First-principles data

Ra3Nb2S7 in I4/mmm; r2SCAN+rVV10; permittivity at 633 nm (ε1): 7.0; permittivity at 633 nm (ε2): 2.7
Ca<sub>2</sub>Au<sub>3</sub>Si in Cm; DFT (r2SCAN); permittivity at 633 nm (ε1): 0.05; permittivity at 633 nm (ε2): 16